DFT results

With ωB97M-V//r2SCAN+rVV10, we obtain for the reaction Ru(chd)(CO)3 → Ru(chd)(CO)2* + CO (Ru(chd)(CO)3 = tricarbonyl(1,3-cyclohexadiene)ruthenium) at a full inhibitor layer of (dimethylamino)trimethylsilane (bound by SiMe3(NMe2) + H* → SiC3H9* + C2H7N; 2.8 per nm²), less one molecule per cell, on amorphous SiO2 surface with an OH density of 4.1 nm⁻² (1.45 nm² of surface per supercell) (remark: not checked against measurements; one patch of a glass that a learned potential made; the slab has a lower form) an apparent activation energy relative to the separated reactants of 0.74 eV, an activation energy from the adsorbed state of 1.50 eV and a ΔE_TS = E_TS(with inhibitor) − E_TS(without inhibitor), best site on each surface of 0.15 eV.